HfSn3O8 (C2/m, no. 12), +1.6% (001) biaxial strain by SevenNet-l3i5 (machine-learned potential) -> energy relative to the unstrained cell 4.869 meV/atom, mean in-plane stress, positive in tension 3.842 GPa